DFT results

- CaFeSi2O6 [C2/c]: DFT-HSE06 calculated band gap 3.6 eV
- Mg5HfIn6 [Immm]: DFT-r2SCAN colour CIELAB (L*) 87, colour CIELAB (a*) 0.00, colour CIELAB (b*) 0.00, colour CIELAB (C*) 0.00
- trigonal Mo2NiO8Pb [P-3m1]: r2SCAN+U shifted to the HSE06 gap refractive index at 589 nm (across c) 2.14, refractive index at 589 nm (along c) 2.11
- rhombohedral BaGaPdPt [R3m]: DFT-r2SCAN nearest neighbours (Pt–Ga) 2.58 Å, nearest neighbours (Pd–Ga) 2.61 Å, nearest neighbours (Ba–Pd) 3.30 Å
- LaSc5Zn4 [P4/mmm]: DFT-r2SCAN resistivity times mean free path along worst axis 34.9 ×10⁻¹⁶ Ω m²
- orthorhombic Al4Cu8Zn [Pmm2]: DFT-r2SCAN interband ε2 (3 eV) 12, interband ε2 (5 eV) 6.0
- hexagonal BIrY [P-6m2]: DFT-r2SCAN electrons per atom (filled shells, Y 4d) 1.9, band centre from the Fermi level (filled shells, Y 4d) -2.90 eV, electrons per atom (filled shells, Ir 5d) 7.9, band centre from the Fermi level (filled shells, Ir 5d) -3.66 eV, electrons per atom (filled shells, B 2p) 2.5, band centre from the Fermi level (filled shells, B 2p) -4.12 eV
- orthorhombic AuGa2InSr [Imm2]: DFT-r2SCAN elastic constant (C11) 94.0 GPa, elastic constant (C12) 29.5 GPa, elastic constant (C13) 57.7 GPa, elastic constant (C22) 106 GPa, elastic constant (C23) 50.0 GPa, elastic constant (C33) 109 GPa
- hexagonal Al6NiSi2 [P-62m]: DFT-r2SCAN formation energy -0.1 eV/atom
- hexagonal NiYZn [P-62m]: DFT-r2SCAN electrons per atom (filled shells, Y 4d) 2.4, band centre from the Fermi level (filled shells, Y 4d) -2.20 eV, electrons per atom (filled shells, Ni 3d) 9.0, band centre from the Fermi level (filled shells, Ni 3d) -1.80 eV, electrons per atom (filled shells, Zn 3d) 9.9, band centre from the Fermi level (filled shells, Zn 3d) -7.21 eV
- orthorhombic MnCrO4 (manganese(II) chromate) [Cmcm]: r2SCAN+U electron mass (along b) 0.68 m_e, electron mass (along a) 1.1 m_e, electron mass (along c) 1.5 m_e
- tetragonal CoPd2Pt [P4mm]: DFT-r2SCAN mean Bader charge (Co) 0.57 e, mean Bader charge (Pd) -0.10 e, mean Bader charge (Pt) -0.37 e